DFT results

When MoO2Cl2 adsorbed on a full inhibitor layer of aniline (bound by aniline → C6H6N* + ½ H2; 3.9 per nm²), less one molecule per cell, on (2×1)-O/Mo(110) with 1/2 ML of O at 3-fold sites (cell footprint 1.82 nm²) is calculated with transition-state theory on rev-vdW-DF2//r2SCAN+rVV10 (remark: not checked against measurements; with estimated vibrations), the activation energy of non-dissociative desorption at 400 °C (Arrhenius) is 1.54 eV, the decadic logarithm of the molecular desorption rate constant in s⁻¹ at 250 °C is 3.0, the decadic logarithm of the molecular desorption rate constant in s⁻¹ at 400 °C is 6.3 and the decadic logarithm of the molecular desorption rate constant in s⁻¹ at 550 °C is 8.4. We ran transition-state theory on rev-vdW-DF2//r2SCAN+rVV10 on tetrakis(dimethylamido)hafnium adsorbed on a full inhibitor layer of aniline (bound by aniline → C6H6N* + H*; 3.6 per nm²), less one molecule per cell, on pristine Si–Co–Si trilayer-terminated CoSi$_{2}$(111) (cell footprint 1.10 nm²) (remark: not checked against measurements; with estimated vibrations) and found that its activation energy of non-dissociative desorption at 250 °C (Arrhenius) is 0.70 eV, its decadic logarithm of the molecular desorption rate constant in s⁻¹ at 150 °C is 10.7 and its decadic logarithm of the molecular desorption rate constant in s⁻¹ at 250 °C is 12.3. When MoCl5 adsorbed on hydroxylated (0001) face of hexagonal La$_{2}$O$_{3}$ at an areal OH density of 10.0 nm⁻² (cell footprint 1.20 nm²) is calculated with transition-state theory on ωB97M-V//r2SCAN+rVV10 (remark: not checked against measurements; includes a rearrangement of the surface; the slab has a lower form; the surface has many forms, and lower ones may exist), the activation energy of non-dissociative desorption at 250 °C (Arrhenius) is 4.65 eV, the decadic logarithm of the molecular desorption rate constant in s⁻¹ at 150 °C is -36.5, the decadic logarithm of the molecular desorption rate constant in s⁻¹ at 250 °C is -25.9, the decadic logarithm of the molecular desorption rate constant in s⁻¹ at 350 °C is -18.7 and the decadic logarithm of the molecular desorption rate constant in s⁻¹ at 450 °C is -13.6. We ran transition-state theory on r2SCAN+rVV10 on MoO2Cl2 adsorbed on a full inhibitor layer of aniline (bound by aniline → C6H6N* + ½ H2; 3.5 per nm²), less one molecule per cell, on W(110), with half a layer of O in threefold hollows (2×1) (1.70 nm² cell) (remark: not checked against measurements; with estimated vibrations) and found that its activation energy of non-dissociative desorption at 400 °C (Arrhenius) is 2.63 eV, its log10 of the pre-exponential factor for molecular desorption in s⁻¹ at 400 °C is 18.3, its decadic logarithm of the molecular desorption rate constant in s⁻¹ at 250 °C is -7.1, its decadic logarithm of the molecular desorption rate constant in s⁻¹ at 400 °C is -1.4 and its decadic logarithm of the molecular desorption rate constant in s⁻¹ at 550 °C is 2.2. When RuO4 adsorbed on chlorinated monoclinic HfO2(-111), with 2.3 terminal Cl and 6.9 bridging Cl per nm² (1.31 nm² cell) is calculated with transition-state theory on r2SCAN+rVV10 (remark: not checked against measurements; includes the strain of a crowded layer), the activation energy of non-dissociative desorption at 250 °C (Arrhenius) is 0.26 eV, the log10 of the pre-exponential factor for molecular desorption in s⁻¹ at 250 °C is 15.0, the decadic logarithm of the molecular desorption rate constant in s⁻¹ at 150 °C is 11.9, the decadic logarithm of the molecular desorption rate constant in s⁻¹ at 250 °C is 12.5, the decadic logarithm of the molecular desorption rate constant in s⁻¹ at 350 °C is 12.9 and the decadic logarithm of the molecular desorption rate constant in s⁻¹ at 450 °C is 13.2. When HfCl4 adsorbed on a full inhibitor layer of bis(dimethylamino)dimethylsilane (bound by SiMe2(NMe2)2 + H* → SiC4H12N* + C2H7N; 2.0 per nm²), less one molecule per cell, on amorphous MoO$_{3}$ with an OH density of 4.1 nm⁻², as a model of native Mo oxide (cell footprint 1.46 nm²) is calculated with transition-state theory on r2SCAN+rVV10 (remark: not checked against measurements; one patch of a glass that a learned potential made; with estimated vibrations), the activation energy of non-dissociative desorption at 250 °C (Arrhenius) is 1.20 eV, the log10 of the pre-exponential factor for molecular desorption in s⁻¹ at 250 °C is 17.8, the decadic logarithm of the molecular desorption rate constant in s⁻¹ at 150 °C is 3.5, the decadic logarithm of the molecular desorption rate constant in s⁻¹ at 250 °C is 6.2 and the decadic logarithm of the molecular desorption rate constant in s⁻¹ at 350 °C is 8.1. When MoCl5 adsorbed on Si(100)-(2×1) with one Si–OH and one Si–H per dimer and all Si–OH sites along the same edge of the row (cell footprint 1.18 nm²) is calculated with transition-state theory on optB88-vdW//r2SCAN+rVV10 (remark: not checked against measurements; a lower, reacted state exists; includes a surface proton's move), the activation energy of non-dissociative desorption at 250 °C (Arrhenius) is 1.68 eV, the decadic logarithm of the molecular desorption rate constant in s⁻¹ at 150 °C is -0.9, the decadic logarithm of the molecular desorption rate constant in s⁻¹ at 250 °C is 3.0, the decadic logarithm of the molecular desorption rate constant in s⁻¹ at 350 °C is 5.6 and the decadic logarithm of the molecular desorption rate constant in s⁻¹ at 450 °C is 7.4. We ran transition-state theory on optB88-vdW//r2SCAN+rVV10 on Mo(C6H6)2 adsorbed on TiN(111) with a full monolayer of O at the next-layer N lattice sites and 1/3 ML H bonded to O (cell footprint 0.93 nm²) (remark: not checked against measurements; a structure isn't fully relaxed) and found that its activation energy of non-dissociative desorption at 250 °C (Arrhenius) is 0.98 eV, its decadic logarithm of the molecular desorption rate constant in s⁻¹ at 150 °C is 4.9, its decadic logarithm of the molecular desorption rate constant in s⁻¹ at 250 °C is 7.1, its decadic logarithm of the molecular desorption rate constant in s⁻¹ at 350 °C is 8.6 and its decadic logarithm of the molecular desorption rate constant in s⁻¹ at 450 °C is 9.7. We ran transition-state theory on HSE06-D3(BJ)//r2SCAN+rVV10 on bis(1-dimethylamino-2-propoxo)nickel adsorbed on a full inhibitor layer of (dimethylamino)trimethylsilane (bound by SiMe3(NMe2) + H* → SiC3H9* + C2H7N; 2.8 per nm²), less one molecule per cell, on amorphous SiO2 with 4.1 OH per nm² (1.45 nm² cell) (remark: not checked against measurements; one patch of a glass that a learned potential made; the slab has a lower form; with estimated vibrations) and found that its activation energy of non-dissociative desorption at 250 °C (Arrhenius) is 0.86 eV, its decadic logarithm of the molecular desorption rate constant in s⁻¹ at 150 °C is 8.8, its decadic logarithm of the molecular desorption rate constant in s⁻¹ at 250 °C is 10.8 and its decadic logarithm of the molecular desorption rate constant in s⁻¹ at 350 °C is 12.1. When MoO2Br2 adsorbed on Ru(0001) surface covered by disordered RuO$_{2}$ with 3.8 OH/nm² (Ru native-oxide model) (cell footprint 1.57 nm²) is calculated with transition-state theory on rev-vdW-DF2//r2SCAN+rVV10 (remark: not checked against measurements; includes a change of the surface's moments; its electronic state is in doubt; one patch of a glass that a learned potential made; the adsorbed molecule has a nearly broken bond), the activation energy of non-dissociative desorption at 250 °C (Arrhenius) is 1.57 eV, the decadic logarithm of the molecular desorption rate constant in s⁻¹ at 150 °C is 0.0, the decadic logarithm of the molecular desorption rate constant in s⁻¹ at 250 °C is 3.6, the decadic logarithm of the molecular desorption rate constant in s⁻¹ at 350 °C is 6.0 and the decadic logarithm of the molecular desorption rate constant in s⁻¹ at 450 °C is 7.7. We ran transition-state theory on optB88-vdW//r2SCAN+rVV10 on tris(acetylacetonato)ruthenium adsorbed on a full inhibitor layer of butanethiol (bound by BuSH → C4H9S* + ½ H2; 5.7 per nm²), less one molecule per cell, on bare ruthenium(0001) (cell footprint 1.57 nm²) (remark: not checked against measurements; with estimated vibrations) and found that its activation energy of non-dissociative desorption at 250 °C (Arrhenius) is 1.22 eV, its decadic logarithm of the molecular desorption rate constant in s⁻¹ at 150 °C is 5.0, its decadic logarithm of the molecular desorption rate constant in s⁻¹ at 250 °C is 7.8 and its decadic logarithm of the molecular desorption rate constant in s⁻¹ at 350 °C is 9.7. When tris(tert-butoxy)(hydroxy)silane adsorbed on bare copper(111) (cell footprint 1.48 nm²) is calculated with transition-state theory on optB88-vdW//r2SCAN+rVV10 (remark: not checked against measurements), the activation energy of non-dissociative desorption at 250 °C (Arrhenius) is 1.17 eV, the decadic logarithm of the molecular desorption rate constant in s⁻¹ at 150 °C is 4.4, the decadic logarithm of the molecular desorption rate constant in s⁻¹ at 250 °C is 7.1, the decadic logarithm of the molecular desorption rate constant in s⁻¹ at 350 °C is 8.9 and the decadic logarithm of the molecular desorption rate constant in s⁻¹ at 450 °C is 10.1. When tricarbonyl(trimethylenemethane)ruthenium adsorbed on a full inhibitor layer of aniline (bound by aniline → aniline*; 1.3 per nm²) on bare iridium(111) (cell footprint 1.59 nm²) is calculated with transition-state theory on r2SCAN+rVV10 (remark: not checked against measurements; with estimated vibrations), the activation energy of non-dissociative desorption at 250 °C (Arrhenius) is 1.05 eV, the log10 of the pre-exponential factor for molecular desorption in s⁻¹ at 250 °C is 18.9, the decadic logarithm of the molecular desorption rate constant in s⁻¹ at 150 °C is 6.3, the decadic logarithm of the molecular desorption rate constant in s⁻¹ at 250 °C is 8.7 and the decadic logarithm of the molecular desorption rate constant in s⁻¹ at 350 °C is 10.3. When tricarbonyl(trimethylenemethane)ruthenium adsorbed on a full inhibitor layer of aniline (bound by aniline + OH* → C6H6N* + H2O; 4.3 per nm²), less one molecule per cell, on amorphous InGaZnO$_{4}$ with 6.9×10¹⁴ OH/cm² (cell footprint 1.16 nm²) is calculated with transition-state theory on r2SCAN+rVV10 (remark: not checked against measurements; one patch of a glass that a learned potential made; the slab has a lower form; with estimated vibrations), the activation energy of non-dissociative desorption at 250 °C (Arrhenius) is 0.58 eV, the log10 of the pre-exponential factor for molecular desorption in s⁻¹ at 250 °C is 17.6, the decadic logarithm of the molecular desorption rate constant in s⁻¹ at 150 °C is 10.6, the decadic logarithm of the molecular desorption rate constant in s⁻¹ at 250 °C is 12.0 and the decadic logarithm of the molecular desorption rate constant in s⁻¹ at 350 °C is 12.8. When bis(ethylcyclopentadienyl)ruthenium adsorbed on a full inhibitor layer of (dimethylamino)trimethylsilane (bound by SiMe3(NMe2) → SiC5H14N* + ½ H2; 2.0 per nm²), less one molecule per cell, on bare rhodium(111) (cell footprint 0.99 nm²) is calculated with transition-state theory on rev-vdW-DF2//r2SCAN+rVV10 (remark: not checked against measurements; crowded by its periodic images; its electronic state is in doubt; r2SCAN+rVV10's magnetism here may be an artefact; with estimated vibrations), the activation energy of non-dissociative desorption at 250 °C (Arrhenius) is 0.84 eV, the decadic logarithm of the molecular desorption rate constant in s⁻¹ at 150 °C is 8.2, the decadic logarithm of the molecular desorption rate constant in s⁻¹ at 250 °C is 10.2 and the decadic logarithm of the molecular desorption rate constant in s⁻¹ at 350 °C is 11.4. When bis(ethylcyclopentadienyl)ruthenium adsorbed on a full inhibitor layer of 1,2-ethanedithiol (bound by ethanedithiol + NH2* → C2H5S2* + NH3; 3.4 per nm²) on amorphous Si$_{3}$N$_{4}$ with surface densities of 4.3 NH$_{2}$ and 4.3 NH per nm² (cell footprint 1.16 nm²) is calculated with transition-state theory on r2SCAN+rVV10 (remark: not checked against measurements; crowded by its periodic images; one patch of a glass that a learned potential made; the reference layer relaxed to a lower form; the slab has a lower form; with estimated vibrations), the activation energy of non-dissociative desorption at 250 °C (Arrhenius) is 0.65 eV, the log10 of the pre-exponential factor for molecular desorption in s⁻¹ at 250 °C is 18.2, the decadic logarithm of the molecular desorption rate constant in s⁻¹ at 150 °C is 10.5, the decadic logarithm of the molecular desorption rate constant in s⁻¹ at 250 °C is 12.0 and the decadic logarithm of the molecular desorption rate constant in s⁻¹ at 350 °C is 13.0. When MoCl5 adsorbed on a full inhibitor layer of butanal (bound by butanal + H* → C4H9O*; 3.0 per nm²), less one molecule per cell, on hydroxylated m-ZrO$_{2}$($\bar{1}$11) with 4.5 × 10¹⁴ bridging OH/cm² (cell footprint 1.33 nm²) is calculated with transition-state theory on HSE06-D3(BJ)//r2SCAN+rVV10 (remark: not checked against measurements; with estimated vibrations), the activation energy of non-dissociative desorption at 400 °C (Arrhenius) is 1.73 eV, the decadic logarithm of the molecular desorption rate constant in s⁻¹ at 250 °C is 1.1, the decadic logarithm of the molecular desorption rate constant in s⁻¹ at 400 °C is 4.8 and the decadic logarithm of the molecular desorption rate constant in s⁻¹ at 550 °C is 7.1. When MoCl5 adsorbed on a full inhibitor layer of 3-hexyne (bound by hexyne + H* → C6H11*; 2.8 per nm²) on wurtzite CoO(0001) with 5.7 bridging OH per nm² (a model of cobalt's native oxide) (1.40 nm² cell) is calculated with transition-state theory on r2SCAN+rVV10 (remark: not checked against measurements; the adsorbed precursor is ionized, so this holds only at about one per cell; with estimated vibrations), the activation energy of non-dissociative desorption at 400 °C (Arrhenius) is 0.99 eV, the log10 of the pre-exponential factor for molecular desorption in s⁻¹ at 400 °C is 16.5, the decadic logarithm of the molecular desorption rate constant in s⁻¹ at 250 °C is 6.9, the decadic logarithm of the molecular desorption rate constant in s⁻¹ at 400 °C is 9.1 and the decadic logarithm of the molecular desorption rate constant in s⁻¹ at 550 °C is 10.4. We ran transition-state theory on r2SCAN+rVV10 on TiCl4 adsorbed on a full inhibitor layer of (dimethylamino)trimethylsilane (bound by SiMe3(NMe2) + H* → SiC3H9* + C2H7N; 3.4 per nm²), less one molecule per cell, on amorphous TiO$_{2}$ with 4.1×10¹⁴ OH/cm² (cell footprint 1.46 nm²) (remark: not checked against measurements; it binds more strongly between the inhibitors; one patch of a glass that a learned potential made; rates may be too high at low temperature; with estimated vibrations) and found that its activation energy of non-dissociative desorption at 250 °C (Arrhenius) is 1.11 eV, its log10 of the pre-exponential factor for molecular desorption in s⁻¹ at 250 °C is 18.1, its decadic logarithm of the molecular desorption rate constant in s⁻¹ at 150 °C is 4.8, its decadic logarithm of the molecular desorption rate constant in s⁻¹ at 250 °C is 7.4 and its decadic logarithm of the molecular desorption rate constant in s⁻¹ at 350 °C is 9.1. We ran transition-state theory on ωB97M-V//r2SCAN+rVV10 on tricarbonyl(trimethylenemethane)ruthenium adsorbed on clean a-Al$_{2}$O$_{3}$ surface (cell footprint 1.11 nm²) (remark: not checked against measurements; one patch of a glass that a learned potential made; the adsorbed molecule has a nearly broken bond) and found that its activation energy of non-dissociative desorption at 250 °C (Arrhenius) is 1.26 eV, its decadic logarithm of the molecular desorption rate constant in s⁻¹ at 150 °C is 3.0, its decadic logarithm of the molecular desorption rate constant in s⁻¹ at 250 °C is 6.0, its decadic logarithm of the molecular desorption rate constant in s⁻¹ at 350 °C is 7.9 and its decadic logarithm of the molecular desorption rate constant in s⁻¹ at 450 °C is 9.3. We ran transition-state theory on rev-vdW-DF2//r2SCAN+rVV10 on (2,4-dimethylpentadienyl)(ethylcyclopentadienyl)ruthenium adsorbed on bare cobalt(0001) (cell footprint 0.84 nm²) (remark: this method missed its lab check on desorption; a lower, reacted state exists) and found that its activation energy of non-dissociative desorption at 250 °C (Arrhenius) is 0.95 eV, its decadic logarithm of the molecular desorption rate constant in s⁻¹ at 150 °C is 6.3, its decadic logarithm of the molecular desorption rate constant in s⁻¹ at 250 °C is 8.4, its decadic logarithm of the molecular desorption rate constant in s⁻¹ at 350 °C is 9.9 and its decadic logarithm of the molecular desorption rate constant in s⁻¹ at 450 °C is 10.9. When Mo(CO)6 adsorbed on OH/H-terminated Si$_{0.5}$Ge$_{0.5}$(100) (Si-OH and Ge-H on every dimer, alternating from side to side along the row) (cell footprint 1.22 nm²) is calculated with transition-state theory on optB88-vdW//r2SCAN+rVV10 (remark: not checked against measurements; one random arrangement of the alloy), the activation energy of non-dissociative desorption at 250 °C (Arrhenius) is 0.59 eV, the decadic logarithm of the molecular desorption rate constant in s⁻¹ at 150 °C is 9.9, the decadic logarithm of the molecular desorption rate constant in s⁻¹ at 250 °C is 11.3, the decadic logarithm of the molecular desorption rate constant in s⁻¹ at 350 °C is 12.2 and the decadic logarithm of the molecular desorption rate constant in s⁻¹ at 450 °C is 12.8. When bis(ethylcyclopentadienyl)ruthenium adsorbed on a full inhibitor layer of 3-hexyne (bound by hexyne + H* → C6H11*; 2.7 per nm²), less one molecule per cell, on amorphous WO$_{3}$ with 4.1 OH/nm² (model of the native oxide on W) (cell footprint 1.46 nm²) is calculated with transition-state theory on HSE06-D3(BJ)//r2SCAN+rVV10 (remark: not checked against measurements; one patch of a glass that a learned potential made; with estimated vibrations), the activation energy of non-dissociative desorption at 250 °C (Arrhenius) is 0.91 eV, the decadic logarithm of the molecular desorption rate constant in s⁻¹ at 150 °C is 7.3, the decadic logarithm of the molecular desorption rate constant in s⁻¹ at 250 °C is 9.4 and the decadic logarithm of the molecular desorption rate constant in s⁻¹ at 350 °C is 10.8.